DFT results

compound & space group & system & method & WF [eV] & lab value \\
\hline
Ca3Al2Ge3 (201) surface & Pnma, orthorhombic & - & DFT-r2SCAN & 2.9 & - \\
Nb3Pd (112) surface & Cmmm, orthorhombic & - & DFT-r2SCAN & 4.5 & - \\
Zr5NiGe3 (0001) surface & P6_3/mcm, hexagonal & nonmagnetic calculation & DFT-r2SCAN & 3.3 & - \\
Pd4Cu3Si (100) surface & I4/mmm, tetragonal & - & DFT-r2SCAN & 4.7 & - \\
AlB2-type yttrium diboride (11-22) surface & P6/mmm, hexagonal & - & r2SCAN+rVV10 & 3.1 & - \\
ScNi2In2 & P-3m1 & (11-20) surface, no spin & DFT-r2SCAN & 4.1 & - \\
fcc elemental iron (100) surface & - & - & DFT-r2SCAN & 4.5 & Fe (γ, Fm-3m): work function = 4.31 eV (thermionic) \\
Nd3Ir (031) surface & Pnma, orthorhombic & - & DFT-r2SCAN & 3.1 & - \\
Sc5Ga3 & I4/mcm & (310) surface & r2SCAN+rVV10 & 3.8 & - \\
La3Ni (001) surface & Pnma, orthorhombic & nonmagnetic calculation & r2SCAN+rVV10 & 3.1 & - \\
Y2AgTl & Fm-3m & (331) surface & DFT-r2SCAN & 3.4 & - \\
Hf2GaSi (10-1) surface & P2_1/m, monoclinic & - & DFT-r2SCAN & 4.7 & - \\